Calculated properties

Task: estimate the AM05 result for the (001) Sr2MnO4 surface [I4/mmm] (18.8 Å thick film) (remark: not the ground state; doubtful).
Answer: density of states within about 0.2 eV of the Fermi energy 0.148 states/eV per atom and near-EF spin polarization 99.37 %

Q: What does DFT-PBEsol give for a (101) film of MnGa (about 9 Å thick ({111} on the underlying cubic axes), with Al for the outermost Ga)?
A: The density of states within about 0.2 eV of the Fermi energy is 0.754 states/eV per atom, the near-EF spin polarization is -33.94 % and the largest single-site spin moment (m_max) is 2.970 Bohr magnetons.